r²SCAN run on diamond-cubic Ge, H interstitial adjacent to a F interstitial, at the measured lattice, charge 0, C3v symmetry, atom: the defect's H, with 2 Ge as neighbours (remark: the structure may be metastable in r2SCAN) finished: Ge–H–Ge bond angle = 180 °